Calculated properties

3C-silicon carbide (F-43m), carbon–silicon divacancy (V_{C}–V_{Si}), 3C polytype, charge 0, spin 1, about C3v symmetry, nucleus: Si with 4 C at 1.88 to 1.89 Å, 4.65 Å from the atom with the most spin, mean of 3 alike / DFT-HSE06 (remark: the isotropic part lacks core polarization) / smallest-magnitude principal value of the ²⁹Si hyperfine tensor -1.15 MHz / intermediate-magnitude principal value of the ²⁹Si hyperfine tensor -1.20 MHz / ²⁹Si A-tensor eigenvalue of greatest magnitude -2.14 MHz
α-quartz silicon dioxide, P replacing Si (P_{Si}), charge 0, spin 1/2, about C2 symmetry, nucleus: Si with 4 O at 1.60 to 1.63 Å, 3.06 Å from the atom with the most spin, mean of 2 alike / DFT-HSE06 (remark: this charge is never the stable one; the isotropic part lacks core polarization) / smallest-magnitude principal value of the ²⁹Si hyperfine tensor 0.11 MHz / intermediate-magnitude principal value of the ²⁹Si hyperfine tensor 0.38 MHz / ²⁹Si A-tensor eigenvalue of greatest magnitude 1.02 MHz